Gd2RuCd (Fm-3m), (111) surface, slab: large / RPBE / ΔE_H (RPBE) -0.71 eV / ΔE_CO* (RPBE) -2.411 eV / DFT-RPBE adsorption energy of atomic hydrogen minus that of CO 1.70 eV
tetragonal Pt2CuH2 (I4/mmm, No. 139), (001) facet / RPBE / ΔE_H (RPBE) -0.35 eV
La4Zn3Bi8 (I-42m), (101) surface / RPBE / ΔE_H (RPBE) -0.11 eV
delafossite CuAlO2 (R-3m, No. 166), (01-12) facet / RPBE / ΔE_H (RPBE) 1.10 eV